We ran r²SCAN+rVV10 on ScSeCl (No. 59) and found that its density is 3.58 g/cm³, its energy above competing phases is 13 meV/atom and its cohesive energy is 4.94 eV/atom.